First-principles data

HSE06 predicts that MoO₄Ta (No. 109) has a mean altermagnetic spin-splitting energy calculated with the HSE06 hybrid functional of 0.107 eV. HSE06 gives CrO₅PV (No. 15) a mean altermagnetic spin-splitting energy calculated with the HSE06 hybrid functional of 0.071 eV. a test of r2SCAN+U's magnetic order (no splitting calculated) gives Mo₂O₆Sb (No. 136) (remark: not an altermagnet) a mean altermagnetic spin-splitting energy calculated with the HSE06 hybrid functional of 0.000 eV. HSE06 gives Lu2Cu2O5 (Pna21) a mean altermagnetic spin-splitting energy calculated with the HSE06 hybrid functional of 0.010 eV.